Computed values

At the CCSD(T)//ωB97X-D3(BJ) level, the gas-phase DEA channel Sn(OH)₄ + e⁻ → Sn(OH)₃⁻ + OH (remark: not checked against measurements) shows an E_th (thermochemical, 0 K) of 0.84 eV. At the ωB97M-V//ωB97X-D3(BJ) level, the reaction SiH₂FCl(g) + e⁻ → SiH₂F⁺(g) + Cl⁻(g) + e⁻ (remark: not checked against measurements) shows an E_th (thermochemical, 0 K) of 9.32 eV. At the PBE0-D3(BJ)//ωB97X-D3(BJ) level, the gas-phase dissociative ionization e⁻ + NsBu2 → CH3CHNCH(CH3)CH2CH3⁺ + C2H5 + 2 e⁻ (parent molecule: di-sec-butylaminyl radical) (remark: not checked against measurements) shows an E_th (thermochemical, 0 K) of 9.03 eV. At the PBE0-D3(BJ)//ωB97X-D3(BJ) level, the gas-phase ion-pair formation e⁻ + FeH(CO)3 → FeH(CO)2⁻ + CO⁺ + e⁻ (remark: not checked against measurements; the double hybrid and the other functionals disagree) shows an E_th (thermochemical, 0 K) of 13.90 eV. At the PBE0-D3(BJ)//ωB97X-D3(BJ) level, the gas-phase dissociative ionization e⁻ + GaH2Et → GaH2 + C2H5⁺ + 2 e⁻ (remark: not checked against measurements) shows an E_th (thermochemical, 0 K) of 11.05 eV. At the PBE0-D3(BJ)//ωB97X-D3(BJ) level, the gas-phase dissociative electron attachment e⁻ + InClI2 → InClI⁻ + I (remark: not checked against measurements) shows an E_th (thermochemical, 0 K) of -0.64 eV. According to ωB97M-V//ωB97X-D3(BJ), the gas-phase dissociative electron attachment e⁻ + Ni(NH3) → Ni⁻ + NH3 (remark: not checked against measurements; a ground state's spin is unsure; spin-contaminated) has an E_th (thermochemical, 0 K) of -0.35 eV. According to PBE0-D3(BJ)//ωB97X-D3(BJ), the process SiH(NH₂)(g) + e⁻ → Si(NH₂)(g) + H⁺(g) + 2e⁻ (remark: not checked against measurements) has an E_th (thermochemical, 0 K) of 16.67 eV. According to ωB97M-V//ωB97X-D3(BJ), the gas-phase ion-pair formation e⁻ + WSF4 → WSF3⁺ + F⁻ + e⁻ (remark: not checked against measurements) has an E_th (thermochemical, 0 K) of 10.08 eV. According to r2SCAN-D4//ωB97X-D3(BJ), the process PtF₅(g) + e⁻ → PtF₄(g) + F⁺(g) + 2e⁻ (remark: not checked against measurements) has an E_th (thermochemical, 0 K) of 19.10 eV. At the B2GP-PLYP-D3(BJ)//ωB97X-D3(BJ) level, the gas-phase dissociative electron attachment e⁻ + AlMe2(SMe) → AlMe2⁻ + SMe (remark: not checked against measurements) shows an E_th (thermochemical, 0 K) of 3.10 eV. At the B2GP-PLYP-D3(BJ)//ωB97X-D3(BJ) level, the gas-phase dissociative electron attachment e⁻ + O2 → O⁻ + O (parent molecule: oxygen) (remark: not checked against measurements) shows an E_th (thermochemical, 0 K) of 3.67 eV.